CuFeCo10 [Cm] / PET-OMat-S (machine-learned potential) / ΔE_f: 0.04 eV/atom
In2Ge2O7 [P43212], same cell size and shape as Y2Ge2O7 / PBEsol / calculated direct band gap: 1.296 eV [experiment: unstrained In2Ge2O7 (C2/m): band gap = 4.43 eV]